| crystal | system | theory | net spin on the atom (in its Voronoi cell) [electrons] | net s spin on the atom (in its PAW sphere) [electrons] | net p spin on the atom (in its PAW sphere) [electrons] |
|---|---|---|---|---|---|
| diamond cubic Si | C$_\text{Si}$–Sb$_\text{Si}$ center, charge 0, spin 1/2, about C3v symmetry, nucleus: Si with 4 Si at 2.36 Å, 8.08 Å from the atom with the most spin, mean of 3 alike | hybrid DFT (HSE06) | 0.014 | 0.002 | 0.003 |